Calculations on LiCuO2 (space group R-3m) with HSE yield an E<sub>g</sub> (HSE06) of 2.38 eV.
Calculations on FeMoO4 (space group P2/c) with HSE yield an E<sub>g</sub> (HSE06) of 1.49 eV.
With HSE, we obtain for B<sub>2</sub>O<sub>12</sub>Ta<sub>3</sub>Tl<sub>3</sub> (space group P-62m) an E<sub>g</sub> (HSE06) of 3.36 eV.
Calculations on FeVF6 (space group R-3) with HSE yield an E<sub>g</sub> (HSE06) of 2.29 eV.
With HSE, we obtain for Cs<sub>2</sub>NiO<sub>4</sub>Tl (space group Cmc2<sub>1</sub>) an E<sub>g</sub> (HSE06) of 2.78 eV.
With HSE, we obtain for AsNiSc (space group R3m) an E<sub>g</sub> (HSE06) of 0.00 eV.
With HSE, we obtain for CuO (space group P4<sub>2</sub>/m) an E<sub>g</sub> (HSE06) of 2.08 eV.
With HSE, we obtain for CrO<sub>3</sub>V (space group R3c) an E<sub>g</sub> (HSE06) of 2.17 eV.
Calculations on MnO<sub>3</sub>V (space group Pna2<sub>1</sub>) with HSE yield an E<sub>g</sub> (HSE06) of 1.27 eV.
With HSE, we obtain for NiCoFeO4 (space group P4122) an E<sub>g</sub> (HSE06) of 1.60 eV.
Calculations on CeO<sub>6</sub>U<sub>2</sub> (space group P-1) with HSE yield an E<sub>g</sub> (HSE06) of 1.28 eV.
With HSE, we obtain for Sr2CuO2F2 (space group I4/mmm) an E<sub>g</sub> (HSE06) of 2.23 eV.